DFT results

We ran HSE06 hybrid DFT on Se substituting for S in Cs3KS2 (space group P-4m2) (1 in 8) and found that its a-axis length is 5.691 Å, its unit-cell parameter c is 8.044 Å, its doped-site bond distance d<sub>avg</sub>, averaged over the 8 nearest neighbours is 3.541 Å and its lattice volume change on a per-atom basis is 1.362 %. We ran r²SCAN+D3(BJ) on neutral antisite Cs on the Rb sublattice in orthorhombic intermetallic CsRbHgSn (space group Amm2) (relative to the pure elements, supercell of 32 atoms) (remark: doubtful: it includes the strain energy of another functional's geometry) and found that its formation energy is -0.11 eV. We ran mBEEF on a neutral Mo vacancy in monoclinic molybdenum bromide MoBr<sub>4</sub> (space group C2/m) (supercell size: 30 atoms) (remark: doubtful: the cell, or its vacuum, may be too small for this result) and found that its cell spin magnetic moment is 4 Bohr magnetons and its maximum local spin moment is 1.026 Bohr magnetons. When rhombohedral nickel carbide Ni<sub>3</sub>C (space group R-3c) is calculated with BEEF-vdW, the near-Fermi-level density of states (DOS, window half-width ≈ 0.4 eV) is 0.607 states/eV per atom. We ran HSE12 on a (111)-oriented surface of cubic rubidium rhenium iodide Rb<sub>2</sub>ReI<sub>6</sub> (space group Fm-3m) (slab thickness = 19.4 Å) (remark: not the ground state) and found that its calculated bandgap energy is 2.51 eV. When a substitutional Sb impurity at the S site (site 1 of 3) in monoclinic Ta<sub>4</sub>MoS<sub>3</sub>Se<sub>7</sub> (space group Cm) (on 1 of 9 sublattice sites) is calculated with DFT-LDA (remark: doubtful: it includes the strain energy of another functional's geometry), the substitutional energy is 2.41 eV. We ran DFT-LDA on a (110)-oriented surface of cubic potassium barium antimonide KBaSb (space group F-43m) (slab thickness = 17.3 Å) and found that its calculated bandgap energy is 0.73 eV. When a substitutional Mg impurity at the Li site in triclinic lithium chloride LiCl<sub>2</sub> (space group P-1) (on 1 of 8 sublattice sites) is calculated with HSE06 hybrid DFT (remark: doubtful), the calculated widest band gap in the vicinity of the Fermi level is 2.389 eV.